{"compound": "orthorhombic YFe₆Al₆", "space_group": "No. 71", "method": "DFT-r2SCAN", "net spin moment [μB per atom]": 0.94}
{"compound": "tetragonal CuCrTeO₆", "space_group": "No. 102", "method": "r2SCAN+U", "net spin moment [μB per atom]": 0.11}
{"compound": "rhombohedral ScNi₃", "space_group": "No. 166", "method": "DFT-r2SCAN", "net spin moment [μB per atom]": 0.17}
{"compound": "orthorhombic Na₂MgFeF₇", "space_group": "No. 74", "method": "r2SCAN+U", "net spin moment [μB per atom]": 0.00}
{"compound": "hexagonal Lu₂Mn₁₂P₇", "space_group": "No. 174", "method": "DFT-r2SCAN", "net spin moment [μB per atom]": 0.00}
{"compound": "orthorhombic TiAgIn", "space_group": "No. 63", "method": "DFT-r2SCAN", "net spin moment [μB per atom]": 0.00}
{"compound": "tetragonal Fe₅Al", "space_group": "No. 123", "method": "DFT-r2SCAN", "net spin moment [μB per atom]": 2.11}
{"compound": "orthorhombic Fe₂ScO₂(BO₃)", "space_group": "No. 55", "method": "r2SCAN+U", "net spin moment [μB per atom]": 0.44}
{"compound": "triclinic Ag₅HgCl₁₂", "space_group": "No. 2", "method": "r2SCAN+rVV10", "net spin moment [μB per atom]": 0.00}
{"compound": "tetragonal Y₂FeAl₄Ge₂", "space_group": "No. 139", "method": "DFT-r2SCAN", "net spin moment [μB per atom]": 0.00}
{"compound": "monoclinic Sc₂BrCl₃", "space_group": "No. 12", "method": "r2SCAN+rVV10", "net spin moment [μB per atom]": 0.00}
{"compound": "Ti3VCo4", "space_group": "P4/mmm", "method": "DFT-r2SCAN", "net spin moment [μB per atom]": 0.60}
{"compound": "hexagonal Nb₄H₃Se₂S₆", "space_group": "No. 187", "method": "r2SCAN+rVV10", "net spin moment [μB per atom]": 0.00}
{"compound": "orthorhombic TaNbVMo", "space_group": "No. 44", "method": "DFT-r2SCAN", "net spin moment [μB per atom]": 0.14}
{"compound": "monoclinic Na₂Li₂RhO₄", "space_group": "No. 12", "method": "DFT-r2SCAN", "net spin moment [μB per atom]": 0.11}
{"compound": "orthorhombic MnPd₃Cu₄", "space_group": "No. 71", "method": "DFT-r2SCAN", "net spin moment [μB per atom]": 0.00}